Simulation summary

| Formula | Space group | Functional | Result |
|---|---|---|---|
| intermetallic Ti2VMo2 | R-3m, No. 166 | r2SCAN meta-GGA | elongation of the equilibrium morphology 1; flatness of the equilibrium crystal habit 1; area-weighted mean surface energy from the Wulff construction 2.437 J/m2; formation energy at a particle size of 5 nm 0.222 eV/atom; ECS sphericity 0.97 |
| Rb2PrCl5 (rubidium praseodymium chloride) | Pnma, No. 62 | r2SCAN+rVV10 | elongation of the equilibrium morphology 1.03; flatness of the equilibrium crystal habit 1.077; relative area of the most exposed facet family in the Wulff construction 26 %; area-weighted mean surface energy from the Wulff construction 0.31 J/m2; formation energy at a particle size of 5 nm -2.507 eV/atom; ECS sphericity 0.94 |
| BaMnCuAs2 (barium manganese copper arsenide) | I-4m2, No. 119 | r2SCAN meta-GGA | elongation of the equilibrium morphology 1; flatness of the equilibrium crystal habit 1.371; area-weighted mean surface energy from the Wulff construction 0.61 J/m2; formation energy at a particle size of 5 nm -0.687 eV/atom; ECS sphericity 0.87 |
| YTa3N6 (yttrium tantalum nitride) | P21/m, No. 11 | r2SCAN meta-GGA | elongation of the equilibrium morphology 1.02; flatness of the equilibrium crystal habit 1.31; relative area of the most exposed facet family in the Wulff construction 29.8 %; area-weighted mean surface energy from the Wulff construction 1.41 J/m2; formation energy at a particle size of 5 nm -1.244 eV/atom; ECS sphericity 0.89 |
| Ga2CuAsSe2 | I-4m2, No. 119 | r2SCAN+rVV10 | elongation of the equilibrium morphology 1; flatness of the equilibrium crystal habit 1.42; relative area of the most exposed facet family in the Wulff construction 50 %; area-weighted mean surface energy from the Wulff construction 0.63 J/m2; formation energy at a particle size of 5 nm -0.393 eV/atom; ECS sphericity 0.899 |
| Li2Pd2H (lithium palladium hydride) | P4/mmm, No. 123 | r2SCAN+rVV10 | elongation of the equilibrium morphology 1; flatness of the equilibrium crystal habit 1.07; area-weighted mean surface energy from the Wulff construction 1.12 J/m2; formation energy at a particle size of 5 nm -0.264 eV/atom; ECS sphericity 0.93; area fraction of {001} facets in the Wulff shape 9.2 % |
| NiIr3O6 (nickel iridium oxide) | P2/m, No. 10 | r2SCAN meta-GGA | elongation of the equilibrium morphology 1.18; flatness of the equilibrium crystal habit 1.128; area-weighted mean surface energy from the Wulff construction 1.48 J/m2; formation energy at a particle size of 5 nm -0.661 eV/atom |
| AgAu3In4Te8 (silver gold indium telluride) | P1, No. 1 | r2SCAN+rVV10 | elongation of the equilibrium morphology 1.28; flatness of the equilibrium crystal habit 1.03; area-weighted mean surface energy from the Wulff construction 0.35 J/m2; formation energy at a particle size of 5 nm -0.167 eV/atom; ECS sphericity 0.91 |